Calculated properties

DD-r2SCAN gives a selenium-on-oxygen substitution in c-In2O3 (total spin moment of 1 μB in the +5 charge state and 0 μB in the +4 charge state) (remark: it has rearranged away from the named sites; one charge is never the lowest (negative U); an unsure charge correction; from an extrapolated curve; such barriers missed their lab check, and real ones can be far lower) an Eb,n (classical, CC diagram, q = +5 before capture) of 1.15 eV.
r2SCAN+rVV10//rev-vdW-DF2 predicts that the elementary step SiCl3OC(CH3)(CHC(CH3)(O))* → SiCl3* + acac* on Sc/Si-terminated ScSi(010), axis setting c < a < b (acac: acetylacetonate) (remark: the same calculation in rev-vdW-DF2 missed its lab check; the path may rise further; it probably has a faster way to split; only an estimate, as no saddle converged) has a transition-state level on the energy profile, with the gas-phase reactant as zero of -3.42 eV.
r²SCAN predicts that polar orthorhombic (Pca21) Hf0.5Zr0.5O2 with La on 6.25% of the cation sites and W on 3.12% of the cation sites (σ = 0, single SQS configuration, Zr15Hf14La2WO64) (remark: not checked against measurements) has a lattice constant a of 5.303 Å, a cell parameter b of 5.095 Å and a cell length c of 5.117 Å.
harmonic transition-state theory on r2SCAN+rVV10//rev-vdW-DF2 gives detachment of the CCHCHCHCH ring from Rh(cyclo[CCHCHCHCH])(CH2CHCHCH2)* on Rh(100), with the ring and Rh(CH2CHCHCH2) both remaining adsorbed (remark: the same calculation in rev-vdW-DF2 missed its lab check on barriers; an adsorbate's ring lies on the surface, and has nearly left its metal) a log10 of the rate constant of the forward reaction in s⁻¹ at 200 °C of 4.0, a log10 of the rate constant of the forward reaction in s⁻¹ at 300 °C of 5.5 and a log10 of the rate constant of the forward reaction in s⁻¹ at 400 °C of 6.5.
RPBE//r2SCAN+rVV10 gives Ge(110):H (one H per top Ge atom) after 8.8 nm⁻² of the H is displaced by Cl (1.36 nm² supercell) (remark: r2SCAN+rVV10 missed its lab check on level shifts) a change in vacuum level on surface modification, aligned to the potential in the slab interior of 1.73 eV.
LAK on r2SCAN geometries gives an O atom (bonded to 3 Ga; 2.59 Å from the defect) at an O vacancy holding one H (charge +1; as H on metal; the missing O was bonded to 2 Ga and 1 Zn; nearest metals Ga at 1.7 Å, Ga at 2.2 Å, Zn at 2.7 Å, Ga at 2.9 Å and Ga at 3.5 Å) in a-InGaZnO (In:Ga:Zn = 1:4:1) (remark: such values missed their lab check; a learned potential made the glass) a NQCC C_Q for ¹⁷O of 4.29 MHz.
r2SCAN+rVV10 predicts that an F atom (in F5Mo; bonded to Mo, and to Zn of the surface; F-Mo 2.01 Å, F-surface Zn 1.94 Å) of reacted MoF6 (split into F5MoO (with O from the slab, on Zn) and F (on Zn)) on adsorbate-free wurtzite-type ZnO(10-10) (at a coverage of 0.75/nm²) (remark: other products may be lower) has a height relative to the topmost heavy atom of the surface before adsorption of 1.8 Å.
r2SCAN+rVV10//rev-vdW-DF2 gives C2H2(ads) on Ni2Al3(10-11) with Al termination (remark: the same calculation in rev-vdW-DF2 missed its lab check) an adsorption energy (negative values indicate binding) of -3.10 eV and an E_form using CH4 gas and H2 gas as references of 1.81 eV.
r²SCAN gives a Zn atom (with a share of the trapped electrons; neighbours O at 1.90 and 2.05 Å; nearest metal Zn at 2.45 Å; 1.75 Å from the defect) at an O vacancy (charge 0; the missing O was bonded to 1 In and 3 Zn; nearest metals Zn at 1.8 Å, Zn at 1.9 Å, In at 2.2 Å, Zn at 2.8 Å and Zn at 3.4 Å) in amorphous In-Zn oxide (In:Zn = 1:3) (remark: not checked against measurements; a learned potential made the glass; with the core hole its sign may differ) an initial-state Zn 1s core-level shift (CLS) from the mean Zn binding energy in the defect-free film of 1.23 eV and an initial-state Zn 1s core-level binding energy shift relative to the same atom in the defect-free structure of 0.84 eV.
CCSD(T)//ωB97X-D3(BJ) predicts that the gas-phase dissociative ionization e⁻ + InMe3(OMe2) → InMe3⁺ + Me2O + 2 e⁻ (remark: not checked against measurements) has a 0 K thermochemical limit for the reaction of 8.67 eV.
B3LYP-D4/C-PCM gives the first saddle point along the Si–Ge bond-breaking path for Si(OH)2F-GeH3 (SiGe cluster model) + F⁻ in water (3 further explicit waters, etchant at 1 mol/L, associative path; at this point: Si-F forms) a r(Si–Ge_leaving) of 2.375 Å, an imaginary-mode frequency νi (magnitude) of 98 cm^-1, a forming Si–F bond distance of 2.393 Å and an attack angle relative to the bond to the leaving group of 75 degrees.
LAK on r2SCAN geometries gives a Zn atom (bonded to 4 O; 3.87 Å from the defect) at an O vacancy (charge +2; the missing O was bonded to 2 In and 2 Zn; nearest metals Zn at 2.2 Å, Zn at 2.2 Å, Ga at 2.7 Å, In at 2.8 Å and In at 2.9 Å) in a-InGaZnO (In:Ga:Zn = 1:1:4) (remark: such values missed their lab check; a learned potential made the glass) a ⁶⁷Zn C_Q of 19.2 MHz.
optB88-vdW//rev-vdW-DF2 gives the reaction Zn(C2H5)2* + WO2Cl2* → Zn(C2H5)2Cl* + WO2Cl* on W(110) (remark: this method puts whole depositions too far uphill; a pose with a barely broken bond is lower; a bond is so stretched that an adsorbate may be little more than its pieces) an energy change of the surface reaction, each species adsorbed on its own of 0.95 eV.
PBEsol on r2SCAN geometries predicts that Re substituting for Ti in amorphous Ti42Si8N50 (mean across local environments, one per site) (remark: not checked against measurements; a learned potential made the glass; the electronic state varies in some hops; other atoms move most in some hops; sites were chosen for an easy hop of the host's atom) has an excess activation energy of vacancy-mediated hopping over Ti's own (hop barrier difference less vacancy binding) of 0.42 eV.
r2SCAN + Landauer transport predicts that Ti substituting for Si at the Σ3 (112)[1-10] symmetric tilt grain boundary in fluorite CoSi2 (0.96 solute atoms per nm²) (remark: this method missed its lab check on pure metals' clean boundaries; may not be converged) has a RA_doped − RA_clean of 0.15 fΩ m², an AR of 1.86 fΩ m², a R̄ of 60.2 % and an area-normalized Landauer conductance of 0.3231 ×10¹⁵ S/m².
optB88-vdW on rev-vdW-DF2 geometries gives an ordered monolayer of the aminosilane C8H21NSi (O-H* + R-SiMe2(NMe2) → O-SiMe2R* + HNMe2, R = butyl) on Si(111), with one OH on each top Si atom (3.13 molecules/nm², 2 per cell) (remark: this kind of calculation missed its lab check; such changes were mostly too negative) a ΔΦ (vacuum level shift, no band bending) of -0.39 eV.